Task: estimate the rev-vdW-DF2//r²SCAN+rVV10 result for the removal of one surface atom as AgBr(g) on initially clean Ag(100) after adsorption of 0.8 Br atoms per nm² (1.33 nm² cell) (remark: not checked against measurements; an upper bound).
Answer: ΔE_removal at the most favorable site found, with any ligands drawn from the surface 3.28 eV

Q: What does r2SCAN give for interstitial H paired with Ru substituting for Al in Al in Fm-3m (108-site supercell)?
A: The Ru–H distance in the lowest-energy configuration found is 3.33 Å.

Task: estimate the r²SCAN+rVV10//rev-vdW-DF2 result for the elementary step CH3CH2C(O)CCCHCHCH* + * → CH3CH2C(O)CCCHCHC* + H* on Mo(321) (remark: not checked against measurements).
Answer: reaction energy with each species adsorbed separately -0.61 eV

Task: estimate the r2SCAN result for P on Hf's site in monoclinic HfO2 in P21/c (charge +1, C1 symmetry, atom: the defect's P, with 4 O as neighbours).
Answer: ωE (stiffest axis, all other atoms clamped) 761 1/cm, single-atom vibrational frequency along the axis of intermediate stiffness with all other atoms frozen 705 1/cm and Einstein wavenumber along the softest principal axis (all other atoms fixed) 615 1/cm

Q: What does r²SCAN-D4//ωB97X-D3(BJ) give for gaseous NF3 (name: nitrogen trifluoride) (remark: this method's mean absolute error is over its lab check's limit)?
A: The VIE is 13.14 eV.

Task: estimate the PBEsol on HSE06 geometries result for N_O-N_O in wurtzite ZnO (charge +1, spin 1/2, about C1 symmetry, nucleus: Zn with 3 O at 1.92 to 1.93 Å and 1 N at 2.16 Å, 2.16 Å from the atom with the most spin) (remark: this charge is never the stable one).
Answer: zinc-67 nuclear quadrupole coupling constant (NQCC) 43.4 MHz and net unpaired spin inside the atomic Voronoi polyhedron 0.020 electrons

Task: estimate the RPBE//rev-vdW-DF2 result for the dissociation step *CHOH → *CH + *OH on the (110) facet of RhAl terminated by both Al and Rh.
Answer: forward barrier Ea,fwd, referenced to the adsorbed reactant 0.45 eV

Task: estimate the r²SCAN+rVV10 result for Mg-Ta co-doped wurtzite AlN with 25% Mg and 12.5% Ta on the cation sites ((0001) film at -1% biaxial strain, one quasi-random Al30Mg12Ta6N48 cell, uniform polarization reversal through the layered hexagonal structure).
Answer: saddle-point volume per cation site 19.85 Å³, c/a at the transition state 1.418 and calculated energy band gap (at the transition state) 0.93 eV

Task: estimate the r2SCAN result for an O atom (bonded to 1 In and 2 Ga at 1.91 to 2.15 Å) in amorphous In-Ga-O with In:Ga = 1:1 (defect-free, quenched sample 2) (remark: such values missed their lab check; a learned potential made the glass).
Answer: C_Q(¹⁷O) 5.86 MHz and EFG asymmetry parameter η 0.55

Task: estimate the HSE06-D3//r²SCAN+rVV10 result for SiF4 adsorbed on silicon (100)-(2×1) terminated with one F per dimer atom (coverage 0.85 per nm², intact) (remark: not checked against measurements).
Answer: E_slab+ads − E_slab − E_ads,free -0.34 eV

Q: What does PBEsol ΔSCF on r²SCAN+rVV10 geometries give for a Si atom (in C7H18NSi, which has no bond to the surface; bonded to N and 3 C) of reacted trimethyl(pyrrolidino)silane (turned into C7H18NSi (with H from the slab, with no bond to the surface)) on (111) surface of TiN with a full oxygen overlayer where the next nitrogen layer would lie and hydrogen on every third oxygen atom (coverage 1.08 per nm²) (remark: not checked against measurements; an idealized termination; other products may be lower; the hole is probably overscreened in this small cell; a charge-transfer final state, so the main line may lie higher)?
A: The core-level Si 2p3/2 binding-energy shift (relative to Si bonded to N and 3 C in gaseous SiMe3(NC4H8), after adding the adsorbate-free surface's work function) is 0.64 eV.

Q: What does PBEsol (partly with r²SCAN force constants) + T-matrix and Boltzmann transport give for F_C in 4H-SiC (4H polytype, hexagonal (h) C site, charge -1, F relaxed off the site, no free-carrier scattering, 1e20 defects/cm³, 300 K, relaxation-time approximation) (remark: the same calculation in r2SCAN missed its lab check on dopants that give free carriers; the defect's scattering is probably a little low; from a small supercell, whose images affect the defect strongly)?
A: The frequency below which phonons carry 50% of the heat is 2.3 THz and the phonon mean free path Λ corresponding to a normalized cumulative thermal conductivity of 50% is 2300 nm.

Q: What does HISS give for nitrogen substituting for oxygen in amorphous indium gallium zinc oxide (In:Ga:Zn = 1:1:2) (at an O site originally bonded to Ga at 1.79 Å, Ga at 1.85 Å, Zn at 1.94 Å) (remark: a learned potential made the glass; not checked against measurements, and a related check on crystals missed; a single hole may be bound too weakly; one site in one model)?
A: The defect correlation energy U_eff is 0.04 eV.

Q: What does DLPNO-CCSD(T)/CBS//B3LYP-D4 plus ωB97M-V/SMD solvation give for the reaction of SiF3(NHSiH3) with H2O in water to give SiH3(NH2) and SiF3(OH) (undissociated molecules at 1 mol/L in pure water, no explicit solvent) (remark: checked against only a few measurements)?
A: The free energy of reaction ΔGr (T = 25 °C) is -30.7 kJ/mol.

Q: What does r²SCAN on r²SCAN+rVV10 geometries give for an O atom (in C4H11O3Si; bonded to C and Si) of the adsorbed product of the step O-Si(OEt)3* + H2O → O-Si(OH)(OEt)2* + EtOH (earlier: Si(OEt)4 binds at O-H and loses OEt as EtOH) on (101) surface of α-cristobalite SiO2 with a single-silanol density of 4.9 nm⁻² (coverage 0.61 per nm²) (remark: the product may have lower forms)?
A: The ground-state q_Bader(O) is -1.39 e, the final-state Bader charge of O, including the core-hole charge is -0.77 e and the adsorbate's uptake of Bader electrons in response to core ionisation (overstates the charge transfer) is 0.09.

Q: What does r2SCAN give for an O atom (bonded to 2 In and 1 Zn; 3.25 Å from the defect) at interstitial H (charge -1; as a hydroxyl; nearest metals Zn at 2.4 Å, Zn at 2.4 Å, Ga at 2.5 Å, Zn at 2.6 Å and Ga at 2.8 Å) in amorphous In-Ga-Zn oxide (In:Ga:Zn = 4:2:3) (remark: not checked against measurements; a learned potential made the glass; it may ionize in a larger cell; metals trap two of the electrons, and in HSE06 such forms are almost never as stable as charge +1; without the cell's charged background, about 0.2 eV higher per unit of positive charge; with the core hole its sign may differ)?
A: The initial-state O 1s binding energy relative to the average for oxygen in the defect-free film is -0.42 eV and the initial-state chemical shift of the O 1s XPS binding energy from the same atom's defect-free value is 0.24 eV.